Computed values

1. a bilayer of HfSSe (Se-Hf-S from the bottom) on HfSSe (S-Hf-Se from the bottom) in AbC AbC stacking, sites lettered from the bottom, anions in capitals: rev-vdW-DF2 with spin-orbit coupling (remark: not checked against measurements) valence-band maximum (VBM) at Γ vs. vacuum above the slab -5.745 eV, VBM weight on layer 1 from the bottom 50 %, VBM weight on layer 2 from the bottom 50 %, CB edge position (M point) vs. top vacuum level -5.241 eV, wavefunction weight on layer 1 from the bottom at the conduction band edge E_c 50 %, wavefunction weight on layer 2 from the bottom at the conduction band edge E_c 50 %
2. heterobilayer of ZrSSe over SnSe2, stacked AbC BaC, with atomic planes S, Zr, Se from the bottom up in the upper layer, sites lettered from the bottom, anions in capitals, strained to a common lattice: optB86b-vdW (remark: not checked against measurements) vacuum-aligned VBM (upper-side vacuum) -6.045 eV, conduction band minimum relative to the top vacuum level -5.422 eV
3. bilayer of GaSe-type Ga2SSe (S-Ga-Ga-Se from the bottom) on H-MoTe2 in AbA BccB stacking, sites lettered from the bottom, anions in capitals, strained to a common lattice: DFT (LDA) (remark: not checked against measurements) vacuum-aligned VBM (upper-side vacuum) -5.075 eV, conduction band minimum relative to the top vacuum level -3.998 eV
4. bilayer of α-In2Se3-type Ga2Te3 (fourfold side down) on α-In2Se3-type Ga2Te3 (fourfold side up) in AcBbA BaAcB stacking, sites lettered from the bottom, anions in capitals: r²SCAN+rVV10 (remark: not checked against measurements; a layer's own planes slip at some shifts, so it may keep its form only by symmetry) valence band edge position E_V relative to E_vac above the slab (at 0.30 of the path from Γ to M) -5.375 eV, VBM weight on layer 1 from the bottom 50 %, VBM weight on layer 2 from the bottom 50 %, lowest conduction-band energy referred to the vacuum above (at 0.96 of the way from the zone centre to M) -5.012 eV, wavefunction weight on layer 1 from the bottom at the conduction band edge E_c 50 %, wavefunction weight on layer 2 from the bottom at the conduction band edge E_c 50 %
5. ZrSSe (Se-Zr-S from the bottom) on GaSe bilayer in AbbA BaC stacking, sites lettered from the bottom, anions in capitals, strained to a common lattice: DFT (LDA) (remark: not checked against measurements) vacuum-aligned VBM (upper-side vacuum) -5.838 eV, conduction band minimum relative to the top vacuum level -5.370 eV
6. heterobilayer of HfSSe over HfS2, stacked AbC BaC, with atomic planes Se, Hf, S from the bottom up in the upper layer, sites lettered from the bottom, anions in capitals, strained to a common lattice: DFT (LDA) (remark: not checked against measurements) vacuum-aligned VBM (upper-side vacuum) -5.737 eV, conduction band minimum relative to the top vacuum level -5.475 eV
7. a bilayer of GaSe-type GaInSe2 (Se-In-Ga-Se from the bottom) on GaSe-type GaInSe2 (Se-Ga-In-Se from the bottom) in AbbA BaaB stacking, sites lettered from the bottom, anions in capitals: DFT (LDA) (remark: not checked against measurements) vacuum-aligned VBM (upper-side vacuum) -5.613 eV, conduction band minimum relative to the top vacuum level -4.514 eV
8. stack of two MoSSe monolayers with opposing dipoles (Se-Mo-S/S-Mo-Se) in the AbA BcB arrangement, under a vertical pressure of 4 GPa, sites lettered from the bottom, anions in capitals: rev-vdW-DF2 (remark: not checked against measurements) vacuum-aligned VBM (upper-side vacuum) -4.604 eV, conduction band minimum relative to the top vacuum level -4.017 eV
9. a 5-layer stack of InSe in AbbA BccB AbbA CaaC AbbA stacking, sites lettered from the bottom, anions in capitals: optB86b-vdW (remark: not checked against measurements) vacuum-aligned VBM (upper-side vacuum) -5.561 eV, conduction band minimum relative to the top vacuum level -4.965 eV
10. SnSe2/In2Te3 heterobilayer with polar α-In2Se3-type In2Te3, 2×2 on √3×√3 cells, rotated by 30°, the polar layer strained to fit, the polar layer's dipole towards SnSe2, which lies on its fourfold side: optB86b-vdW (remark: not checked against measurements; rough, as the gap is nearly or fully closed) vacuum-aligned VBM (upper-side vacuum) -5.381 eV, conduction band minimum relative to the top vacuum level -5.465 eV
11. bilayer of GaSe-type GaInS2 (S-Ga-In-S from the bottom) on SnSe2 in AbC AccA stacking, sites lettered from the bottom, anions in capitals, strained to a common lattice: optB86b-vdW (remark: not checked against measurements) vacuum-aligned VBM (upper-side vacuum) -6.235 eV, conduction band minimum relative to the top vacuum level -5.586 eV